Within r2SCAN, HfCrLi2S4 (P2/m, monoclinic) is found to have a plasma frequency ωp of 1.36 eV, an rms electron group velocity at EF of 2.11 ×10⁵ m/s, a figure of merit ρ0λ of 68.2 ×10⁻¹⁶ Ω m², a minimum plasma energy ħω_p of 0.86 eV, a Drude plasma energy (maximum over directions) of 1.85 eV and a ρλ along the most favorable axis of 49.2 ×10⁻¹⁶ Ω m².
Pd4Sc3Ca (R-3m, rhombohedral) was studied in r2SCAN, where its plasma frequency ωp equals 5.32 eV, its rms electron group velocity at EF equals 6.09 ×10⁵ m/s, its figure of merit ρ0λ equals 11.0 ×10⁻¹⁶ Ω m², its minimum plasma energy ħω_p equals 4.97 eV, its Drude plasma energy (maximum over directions) equals 5.49 eV and its ρλ along the most favorable axis equals 10.4 ×10⁻¹⁶ Ω m².
Within r2SCAN, La3Rh7B2 (I4/mmm) is found to have a plasma frequency ωp of 2.79 eV, an rms electron group velocity at EF of 2.68 ×10⁵ m/s, a figure of merit ρ0λ of 19.6 ×10⁻¹⁶ Ω m², a minimum plasma energy ħω_p of 1.21 eV, a Drude plasma energy (maximum over directions) of 3.30 eV and a ρλ along the most favorable axis of 14.1 ×10⁻¹⁶ Ω m².
Within r2SCAN, SnZr4S8 (R-3m, rhombohedral) is found to have a plasma frequency ωp of 2.58 eV, an rms electron group velocity at EF of 3.88 ×10⁵ m/s, a figure of merit ρ0λ of 29.8 ×10⁻¹⁶ Ω m², a minimum plasma energy ħω_p of 0.55 eV, a Drude plasma energy (maximum over directions) of 3.14 eV and a ρλ along the most favorable axis of 20.2 ×10⁻¹⁶ Ω m².
Within r²SCAN+rVV10, Ba2SiP3 (Cmce, orthorhombic) is found to have a plasma frequency ωp of 2.64 eV, an rms electron group velocity at EF of 4.42 ×10⁵ m/s, a figure of merit ρ0λ of 36.7 ×10⁻¹⁶ Ω m², a minimum plasma energy ħω_p of 0.80 eV, a Drude plasma energy (maximum over directions) of 4.28 eV and a ρλ along the most favorable axis of 15.8 ×10⁻¹⁶ Ω m².
Within r2SCAN, Pt2La3Ca (Pmc2_1, orthorhombic) is found to have a plasma frequency ωp of 2.25 eV, an rms electron group velocity at EF of 2.48 ×10⁵ m/s, a figure of merit ρ0λ of 26.4 ×10⁻¹⁶ Ω m², a minimum plasma energy ħω_p of 1.41 eV, a Drude plasma energy (maximum over directions) of 3.03 eV and a ρλ along the most favorable axis of 15.8 ×10⁻¹⁶ Ω m².
EuSO4Cl (P2_1/c, monoclinic) was studied in r2SCAN, where its plasma frequency ωp equals 0.50 eV, its rms electron group velocity at EF equals 0.59 ×10⁵ m/s, its figure of merit ρ0λ equals 169 ×10⁻¹⁶ Ω m², its minimum plasma energy ħω_p equals 0.25 eV, its Drude plasma energy (maximum over directions) equals 0.77 eV and its ρλ along the most favorable axis equals 90.0 ×10⁻¹⁶ Ω m².
SrPd2Al8 (C2/m) was studied in r2SCAN, where its plasma frequency ωp equals 4.73 eV, its rms electron group velocity at EF equals 7.81 ×10⁵ m/s, its figure of merit ρ0λ equals 18.1 ×10⁻¹⁶ Ω m², its minimum plasma energy ħω_p equals 4.22 eV, its Drude plasma energy (maximum over directions) equals 4.99 eV and its ρλ along the most favorable axis equals 16.4 ×10⁻¹⁶ Ω m².
Au3GeSb2 (I4/mmm, tetragonal) was studied in r2SCAN, where its plasma frequency ωp equals 8.09 eV, its rms electron group velocity at EF equals 11.4 ×10⁵ m/s, its figure of merit ρ0λ equals 9.24 ×10⁻¹⁶ Ω m², its minimum plasma energy ħω_p equals 5.33 eV, its Drude plasma energy (maximum over directions) equals 9.16 eV and its ρλ along the most favorable axis equals 7.54 ×10⁻¹⁶ Ω m².
Al5Cu2Hf (I4/mmm, tetragonal) was studied in r2SCAN, where its plasma frequency ωp equals 5.45 eV, its rms electron group velocity at EF equals 8.04 ×10⁵ m/s, its figure of merit ρ0λ equals 14.6 ×10⁻¹⁶ Ω m², its minimum plasma energy ħω_p equals 3.90 eV, its Drude plasma energy (maximum over directions) equals 6.08 eV and its ρλ along the most favorable axis equals 12.2 ×10⁻¹⁶ Ω m².
Within r2SCAN, IrPtZn6 (Pmm2) is found to have a plasma frequency ωp of 5.56 eV, an rms electron group velocity at EF of 7.55 ×10⁵ m/s, a figure of merit ρ0λ of 12.7 ×10⁻¹⁶ Ω m², a minimum plasma energy ħω_p of 3.98 eV, a Drude plasma energy (maximum over directions) of 7.17 eV and a ρλ along the most favorable axis of 7.94 ×10⁻¹⁶ Ω m².
Sc3Ir4Si4 (Immm) was studied in r2SCAN, where its plasma frequency ωp equals 3.01 eV, its rms electron group velocity at EF equals 3.89 ×10⁵ m/s, its figure of merit ρ0λ equals 22.7 ×10⁻¹⁶ Ω m², its minimum plasma energy ħω_p equals 2.37 eV, its Drude plasma energy (maximum over directions) equals 3.77 eV and its ρλ along the most favorable axis equals 14.4 ×10⁻¹⁶ Ω m².
Ru3Co (P-6m2, hexagonal) was studied in r2SCAN, where its plasma frequency ωp equals 7.21 eV, its rms electron group velocity at EF equals 5.67 ×10⁵ m/s, its figure of merit ρ0λ equals 5.62 ×10⁻¹⁶ Ω m², its minimum plasma energy ħω_p equals 6.93 eV, its Drude plasma energy (maximum over directions) equals 7.34 eV and its ρλ along the most favorable axis equals 5.51 ×10⁻¹⁶ Ω m².
GaCr4S8 (F-43m) was studied in r2SCAN, where its plasma frequency ωp equals 0.77 eV, its rms electron group velocity at EF equals 0.70 ×10⁵ m/s, its figure of merit ρ0λ equals 60.7 ×10⁻¹⁶ Ω m² and its spin polarization P of the electric current equals 100 %.
Within r²SCAN+rVV10, SnLa3Sb2 (Immm, orthorhombic) is found to have a plasma frequency ωp of 3.06 eV, an rms electron group velocity at EF of 4.72 ×10⁵ m/s, a figure of merit ρ0λ of 25.8 ×10⁻¹⁶ Ω m², a minimum plasma energy ħω_p of 2.40 eV, a Drude plasma energy (maximum over directions) of 3.42 eV and a ρλ along the most favorable axis of 21.3 ×10⁻¹⁶ Ω m².
SnNbNi2 (P6_3/mmc, hexagonal) was studied in r2SCAN, where its plasma frequency ωp equals 2.77 eV, its rms electron group velocity at EF equals 2.49 ×10⁵ m/s, its figure of merit ρ0λ equals 16.6 ×10⁻¹⁶ Ω m², its minimum plasma energy ħω_p equals 2.63 eV, its Drude plasma energy (maximum over directions) equals 2.84 eV and its ρλ along the most favorable axis equals 16.0 ×10⁻¹⁶ Ω m².
LiCeZr2N4 (Cmcm) was studied in r2SCAN, where its plasma frequency ωp equals 1.04 eV, its rms electron group velocity at EF equals 1.00 ×10⁵ m/s, its figure of merit ρ0λ equals 67.8 ×10⁻¹⁶ Ω m², its minimum plasma energy ħω_p equals 0.76 eV, its Drude plasma energy (maximum over directions) equals 1.36 eV and its ρλ along the most favorable axis equals 51.3 ×10⁻¹⁶ Ω m².
SnWNb6 (Pm-3, cubic) was studied in r2SCAN, where its plasma frequency ωp equals 3.00 eV, its rms electron group velocity at EF equals 3.30 ×10⁵ m/s and its figure of merit ρ0λ equals 19.0 ×10⁻¹⁶ Ω m².
Ta2CoSe5 (Cmcm, orthorhombic) was studied in r²SCAN+rVV10, where its plasma frequency ωp equals 1.68 eV, its rms electron group velocity at EF equals 3.23 ×10⁵ m/s, its figure of merit ρ0λ equals 64.0 ×10⁻¹⁶ Ω m², its minimum plasma energy ħω_p equals 0.46 eV, its Drude plasma energy (maximum over directions) equals 2.71 eV and its ρλ along the most favorable axis equals 26.8 ×10⁻¹⁶ Ω m².
Y2Rh3IrSi4 (P-4m2) was studied in r2SCAN, where its plasma frequency ωp equals 4.27 eV, its rms electron group velocity at EF equals 4.68 ×10⁵ m/s, its figure of merit ρ0λ equals 13.5 ×10⁻¹⁶ Ω m², its minimum plasma energy ħω_p equals 2.84 eV, its Drude plasma energy (maximum over directions) equals 4.83 eV and its ρλ along the most favorable axis equals 11.0 ×10⁻¹⁶ Ω m².
Within r2SCAN, ErPdAl (Pnma) is found to have a plasma frequency ωp of 3.70 eV, an rms electron group velocity at EF of 5.04 ×10⁵ m/s, a figure of merit ρ0λ of 19.3 ×10⁻¹⁶ Ω m², a minimum plasma energy ħω_p of 2.92 eV, a Drude plasma energy (maximum over directions) of 4.22 eV and a ρλ along the most favorable axis of 15.5 ×10⁻¹⁶ Ω m².
ZnPt3Y2 (P6_3/mmc, hexagonal) was studied in r2SCAN, where its plasma frequency ωp equals 4.06 eV, its rms electron group velocity at EF equals 5.21 ×10⁵ m/s, its figure of merit ρ0λ equals 16.3 ×10⁻¹⁶ Ω m², its minimum plasma energy ħω_p equals 3.26 eV, its Drude plasma energy (maximum over directions) equals 5.30 eV and its ρλ along the most favorable axis equals 10.2 ×10⁻¹⁶ Ω m².
Co2TmSi2 (I4/mmm, tetragonal) was studied in r2SCAN, where its plasma frequency ωp equals 4.08 eV, its rms electron group velocity at EF equals 4.75 ×10⁵ m/s, its figure of merit ρ0λ equals 15.0 ×10⁻¹⁶ Ω m², its minimum plasma energy ħω_p equals 3.50 eV, its Drude plasma energy (maximum over directions) equals 5.04 eV and its ρλ along the most favorable axis equals 10.9 ×10⁻¹⁶ Ω m².
Within r2SCAN, SnAgSc (F-43m, cubic) is found to have a plasma frequency ωp of 1.05 eV, an rms electron group velocity at EF of 2.68 ×10⁵ m/s and a figure of merit ρ0λ of 126 ×10⁻¹⁶ Ω m².
SnSbSe4 (C2/m, monoclinic) was studied in r²SCAN+rVV10, where its plasma frequency ωp equals 2.74 eV, its rms electron group velocity at EF equals 4.83 ×10⁵ m/s, its figure of merit ρ0λ equals 32.8 ×10⁻¹⁶ Ω m², its minimum plasma energy ħω_p equals 1.87 eV, its Drude plasma energy (maximum over directions) equals 3.14 eV and its ρλ along the most favorable axis equals 25.8 ×10⁻¹⁶ Ω m².
Within r2SCAN, Zn10Ag6Pd (P-31m, trigonal) is found to have a plasma frequency ωp of 5.94 eV, an rms electron group velocity at EF of 9.50 ×10⁵ m/s, a figure of merit ρ0λ of 14.1 ×10⁻¹⁶ Ω m², a minimum plasma energy ħω_p of 5.36 eV, a Drude plasma energy (maximum over directions) of 6.96 eV and a ρλ along the most favorable axis of 10.8 ×10⁻¹⁶ Ω m².
Al2Cu3Ca (Cmmm, orthorhombic) was studied in r2SCAN, where its plasma frequency ωp equals 5.73 eV, its rms electron group velocity at EF equals 7.34 ×10⁵ m/s, its figure of merit ρ0λ equals 11.9 ×10⁻¹⁶ Ω m², its minimum plasma energy ħω_p equals 5.27 eV, its Drude plasma energy (maximum over directions) equals 6.50 eV and its ρλ along the most favorable axis equals 9.39 ×10⁻¹⁶ Ω m².
Bi2Sn5In2 (C2/m, monoclinic) was studied in r²SCAN+rVV10, where its plasma frequency ωp equals 6.49 eV, its rms electron group velocity at EF equals 10.1 ×10⁵ m/s, its figure of merit ρ0λ equals 12.7 ×10⁻¹⁶ Ω m², its minimum plasma energy ħω_p equals 5.28 eV, its Drude plasma energy (maximum over directions) equals 7.44 eV and its ρλ along the most favorable axis equals 10.1 ×10⁻¹⁶ Ω m².
Ni2CoLa8 (C2/m, monoclinic) was studied in r2SCAN, where its plasma frequency ωp equals 1.94 eV, its rms electron group velocity at EF equals 2.26 ×10⁵ m/s, its figure of merit ρ0λ equals 32.0 ×10⁻¹⁶ Ω m², its minimum plasma energy ħω_p equals 1.66 eV, its Drude plasma energy (maximum over directions) equals 2.24 eV and its ρλ along the most favorable axis equals 25.2 ×10⁻¹⁶ Ω m².
Within r2SCAN, Al8Au4CaSi (I4/mmm, tetragonal) is found to have a plasma frequency ωp of 4.38 eV, an rms electron group velocity at EF of 8.04 ×10⁵ m/s, a figure of merit ρ0λ of 22.1 ×10⁻¹⁶ Ω m², a minimum plasma energy ħω_p of 3.01 eV, a Drude plasma energy (maximum over directions) of 4.93 eV and a ρλ along the most favorable axis of 17.6 ×10⁻¹⁶ Ω m².
Within r2SCAN, AuPt2Mn (P4/mmm, tetragonal) is found to have a plasma frequency ωp of 5.36 eV, an rms electron group velocity at EF of 6.58 ×10⁵ m/s, a figure of merit ρ0λ of 12.9 ×10⁻¹⁶ Ω m², a minimum plasma energy ħω_p of 5.14 eV, a Drude plasma energy (maximum over directions) of 5.46 eV and a ρλ along the most favorable axis of 12.0 ×10⁻¹⁶ Ω m².
AlNb4Ti (P2_1/m, monoclinic) was studied in r2SCAN, where its plasma frequency ωp equals 3.57 eV, its rms electron group velocity at EF equals 2.91 ×10⁵ m/s, its figure of merit ρ0λ equals 12.2 ×10⁻¹⁶ Ω m², its minimum plasma energy ħω_p equals 3.40 eV, its Drude plasma energy (maximum over directions) equals 3.78 eV and its ρλ along the most favorable axis equals 11.7 ×10⁻¹⁶ Ω m².